Sc4Te5S (space group #12) was studied in r2SCAN+rVV10, where its density of states at the Fermi level equals 0.19 per eV per atom.